Within r2SCAN+SOC, Zn<sub>3</sub>La<sub>2</sub>Si [Fmmm] is found to have a density of states within about 0.4 eV of the Fermi level of 0.728 states/eV per atom.

Within SCAN, Ni<sub>4</sub>BaO<sub>8</sub> [R-3m] is found to have a density of states within about 0.4 eV of the Fermi level of 0.391 states/eV per atom, a spin polarisation near the Fermi level of 67.50 % and a largest spin moment on one atom of 1.500 μB.

Nb<sub>3</sub>TaN<sub>4</sub> [Pmm2] was studied in LDA (VWN), where its density of states within about 0.4 eV of the Fermi level equals 0.212 states/eV per atom.

Within optB88-vdW, cubic perovskite WSrO<sub>3</sub> is found to have a density of states within about 0.4 eV of the Fermi level of 0.332 states/eV per atom.

Within DFT-PBEsol, Ni<sub>12</sub>Zr<sub>2</sub>Si<sub>7</sub> [P-3] (ε<sub>biax</sub> = -3.6% in the (11-20) plane, all other strains zero) is found to have a density of states within about 0.4 eV of the Fermi level of 0.477 states/eV per atom, an energy relative to the unstrained cell of 47.50 meV/atom and a mean in-plane stress, positive in tension of -19.03 GPa.

BiSnCu<sub>2</sub>Au<sub>2</sub> [Cmcm] was studied in MS0, where its density of states within about 0.4 eV of the Fermi level equals 0.342 states/eV per atom.

Ti<sub>3</sub>Y<sub>5</sub>N<sub>8</sub> [R-3m] (uniaxial strain ε = -1.6% along [1-100]) was studied in HISS, where its density of states within about 0.4 eV of the Fermi level equals 0.209 states/eV per atom, its energy relative to the unstrained cell equals 3.831 meV/atom and its uniaxial stress, positive in tension equals -6.269 GPa.

Ti15In6Bi2As [Fmmm] was studied in r2SCAN+D3(BJ)+SOC, where its density of states within about 0.4 eV of the Fermi level equals 0.823 states/eV per atom.

RhCoTiSi [Cmmm] was studied in r2SCAN-L, where its density of states within about 0.4 eV of the Fermi level equals 0.648 states/eV per atom.

Within HSEsol, YBaSi<sub>4</sub> [P6/mmm] is found to have a density of states within about 0.4 eV of the Fermi level of 0.367 states/eV per atom.

Within SCAN+rVV10, MoGeO4 [I41md] is found to have a density of states within about 0.4 eV of the Fermi level of 0.146 states/eV per atom, a spin polarisation near the Fermi level of 95.64 % and a largest spin moment on one atom of 1.765 μB.

Within rev-vdW-DF2, Mg4Sc6HfZr [I4/mmm] (+2% biaxial strain in the (001) plane, other dimensions held) is found to have a density of states within about 0.4 eV of the Fermi level of 1.151 states/eV per atom.

Ta2Mn3Au [P63/mmc] was studied in AM05, where its density of states within about 0.4 eV of the Fermi level equals 1.003 states/eV per atom.

Within TPSS, Hf4Se7Te [P3m1] (-4.5% biaxial strain in the (0001) plane, other dimensions held) is found to have a density of states within about 0.4 eV of the Fermi level of 0.189 states/eV per atom.

Within DFT-PBEsol, LaFeSnN [P4/nmm] (spins alternating (001) planes) is found to have a density of states within about 0.4 eV of the Fermi level of 0.445 states/eV per atom, a largest spin moment on one atom of 2.190 μB and an energy relative to the ferromagnetic start of 1.48 meV per Fe atom.

Within SCAN+rVV10, PdNiPt<sub>8</sub>La<sub>2</sub> [P6<sub>3</sub>/mmc] is found to have a density of states within about 0.4 eV of the Fermi level of 0.688 states/eV per atom.

In<sub>7</sub>Pd<sub>3</sub> [Im-3m] (uniaxial strain ε = -1.2% along [001]) was studied in DFT-PBEsol (remark: doubtful), where its density of states within about 0.4 eV of the Fermi level equals 0.285 states/eV per atom.

C<sub>6</sub>H<sub>8</sub>N<sub>8</sub>S<sub>8</sub> [C2/m] (at 3 GPa) was studied in DFT-r2SCAN, where its density of states within about 0.4 eV of the Fermi level equals 0.117 states/eV per atom.

Mo<sub>3</sub>HfSe<sub>2</sub>Te<sub>6</sub> [P3m1] (uniaxial strain ε = -1.2% along [0001]) was studied in v2-sregTM (remark: doubtful: the run may have ended in a false, metastable or unconverged electronic or spin state), where its density of states within about 0.4 eV of the Fermi level equals 0.269 states/eV per atom.

Within DFT (LDA), Pd<sub>6</sub>RhW [P4/mmm] is found to have a density of states within about 0.4 eV of the Fermi level of 1.121 states/eV per atom.

Pt<sub>3</sub>Co<sub>7</sub>Fe<sub>2</sub> [Cm] was studied in DFT-PBEsol, where its density of states within about 0.4 eV of the Fermi level equals 1.039 states/eV per atom, its spin polarisation near the Fermi level equals -47.38 % and its largest spin moment on one atom equals 2.735 μB.

Mo<sub>3</sub>TiSe<sub>6</sub>Te<sub>2</sub> [Imm2] was studied in DFT (LDA), where its density of states within about 0.4 eV of the Fermi level equals 0.473 states/eV per atom.

Within GFN1-xTB (tight binding), Pt<sub>4</sub>NbS<sub>6</sub>Se<sub>4</sub> [P3m1] (uniaxial strain ε = +0.8% along [11-20]) is found to have a density of states within about 0.4 eV of the Fermi level of 0.451 states/eV per atom.

Within rVV10, VNbS<sub>2</sub>Se<sub>2</sub> [P-3m1] (AFM, alternating (0001) planes) is found to have a density of states within about 0.4 eV of the Fermi level of 0.622 states/eV per atom, a largest spin moment on one atom of 0.788 μB and an energy relative to the ferromagnetic start of -3.87 meV per V atom.

Pt<sub>3</sub>Pd<sub>3</sub>Fe<sub>2</sub> [Fmmm] was studied in DFT-PBEsol, where its density of states within about 0.4 eV of the Fermi level equals 1.001 states/eV per atom and its largest spin moment on one atom equals 3.303 μB.

Within DFT-PBEsol, PbRhHf [Pnma] (constrained to the HfRhGe lattice) is found to have a density of states within about 0.4 eV of the Fermi level of 0.462 states/eV per atom, a shear modulus (Hill average) of 69.21 GPa, a Young's modulus (Hill average) of 192.7 GPa, a Poisson's ratio (Hill average) of 0.392, a longitudinal speed of sound in a polycrystal of 4.817 km/s and a transverse speed of sound in a polycrystal of 2.029 km/s.

CrN [I4/mmm] (-2% biaxial strain in the (110) plane) was studied in DFT-r2SCAN, where its density of states within about 0.4 eV of the Fermi level equals 0.173 states/eV per atom, its largest spin moment on one atom equals 2.605 μB, its energy relative to the unstrained cell equals 17.68 meV/atom and its mean in-plane stress, positive in tension equals -16.12 GPa. As measured, unstrained CrN (phase not stated) has an ordered moment of 2.4 μB (for Cr, 77 K).

Al<sub>3</sub>Co<sub>2</sub>Cu [I4/mmm] (shear strain of +6.75% between the [100] and [001] directions) was studied in DFT-HSE06, where its density of states within about 0.4 eV of the Fermi level equals 0.307 states/eV per atom, its energy relative to the unstrained cell equals 22.61 meV/atom and its shear stress equals 9.178 GPa.

Within DFT-r2SCAN, RuTa<sub>2</sub>Hf<sub>3</sub>N<sub>6</sub> [P3m1] is found to have a density of states within about 0.4 eV of the Fermi level of 0.284 states/eV per atom.

Ta4FeP [P4/mcc] (+1.2% biaxial strain in the (001) plane) was studied in DFT-r2SCAN, where its density of states within about 0.4 eV of the Fermi level equals 0.763 states/eV per atom, its energy relative to the unstrained cell equals 6.030 meV/atom and its mean in-plane stress, positive in tension equals 4.994 GPa.

NiCa<sub>2</sub>O<sub>3</sub>Br [P4/nmm] was studied in r2SCAN+D3(BJ), where its density of states within about 0.4 eV of the Fermi level equals 0.200 states/eV per atom, its spin polarisation near the Fermi level equals 65.98 %, its shear modulus (Hill average) equals 38.17 GPa, its Young's modulus (Hill average) equals 93.82 GPa, its elastic constant C11 equals 169.4 GPa and its elastic constant C12 equals 59.33 GPa.

Within DFT-PBEsol, Cr<sub>2</sub>Ta [P6<sub>3</sub>/mmc] is found to have a density of states within about 0.4 eV of the Fermi level of 1.003 states/eV per atom.